MACE-MPA-0 (machine-learned potential) gives intermetallic MnInSn (P4/mbm, No. 127) a bulk modulus B0 of 47 GPa. MACE-MPA-0 (machine-learned potential) predicts that BiSbAsP (P1, No. 1) has a bulk modulus B0 of 35 GPa.